Simulation summary

Formula & Symmetry & Theory & Remark & ΔE$_{mix}$ vs. P$\bar{3}$m1 Li$_2$BaCaAs$_2$ and P$\bar{3}$m1 Li$_2$BaCaSb$_2$ [meV per atom] \\
\hline
ordered LiBa$_{0.5}$Ca$_{0.5}$Sb$_{0.75}$As$_{0.25}$ & Cm & DFT (LDA) & doubtful: it includes the strain energy of another functional's geometry & 9.935 \\